Calculations on orthorhombic ZrMnSn₂ (Pmm2) (ferromagnetically ordered) with GGA-PBEsol yield a density of electronic states g(E) within roughly 0.4 eV on either side of the Fermi level of 0.737 states/eV per atom, a spin polarization P close to the Fermi level of -20.45 % and a maximum atom-resolved spin moment of 3.159 Bohr magnetons.
Calculations on monoclinic Sc₄GaN₅ (C2/m) (under biaxial strain of -2% in the (100) plane) with GGA-PBE yield a lattice parameter along the a axis of 10.48 Å, a b of 3.103 Å, a unit-cell parameter c of 7.583 Å, a calculated density of 4.861 g cm⁻³, an average nearest-neighbor distance ⟨d_NN⟩ of 2.182 Å and a shortest Ga–neighbor distance in the first coordination shell of 2.152 Å.
With GGA-PBEsol, we obtain for monoclinic Zr₃NbMo₂N₆ (Cm) (under biaxial strain of +0.5% in the (010) plane) a density of electronic states g(E) within roughly 0.4 eV on either side of the Fermi level of 0.331 states/eV per atom, an energy relative to the unstrained structure of 0.988 meV per atom and an average in-plane stress (σ_xx + σ_yy)/2 (tensile > 0) of 2.908 GPa.
With r²SCAN, we obtain for B2 IrAl (Pm-3m) (at 2 GPa) a mean atomic volume of 13.3 Å3/atom.
With r2SCAN+rVV10, we obtain for TaIrCo2 (P4/mmm) a lowest optical phonon frequency at Γ (imaginary shown as negative) of 131.6 cm^-1.
Calculations on monoclinic ScVAs₃I₃ (Pm) (under biaxial strain of -1.2% in the (001) plane) with PBE+D3(BJ) yield a largest V–ligand distance in the first coordination shell of 2.891 Å and an ε_⊥ (normal to the (001) plane) of 1.045 %.
Calculations on Pt2Mo-type VNi2 (Immm) with TPSS yield a density of electronic states g(E) within roughly 0.2 eV on either side of the Fermi level of 0.842 states/eV per atom and an average electron speed at the Fermi level of 3.546 10⁵ m/s.
Calculations on C15 TaV₂ (+2% axial strain along [001] at fixed cross-section) with MACE-MPA-0 (machine-learned potential) yield a lowest optical phonon frequency at Γ (imaginary shown as negative) of 124.1 cm^-1.
With PBE+rVV10L, we obtain for tetragonal KLaTi₂O₆ (I4̄2m) (under biaxial strain of +3% in the (001) plane) a theoretical minimum vertical band gap of 1.764 eV.
With PBE+D2, we obtain for tetragonal ZnCdTe₂ (P4̄m2) a mean atomic volume of 31.2 Å3/atom.
With GGA-PBE, we obtain for orthorhombic Pb₂BiNbO₆ (Amm2) (+2% axial strain along [001] at fixed cross-section) an energy relative to the unstrained structure of 0.071 meV per atom and an applied uniaxial stress (σ > 0 for tension) of 0.398 GPa.
Calculations on rhombohedral WNbC (R3m) (at the lattice parameters of WMoC) with optB88-vdW yield a density of electronic states g(E) within roughly 0.2 eV on either side of the Fermi level of 0.594 states/eV per atom and an average electron speed at the Fermi level of 5.305 10⁵ m/s.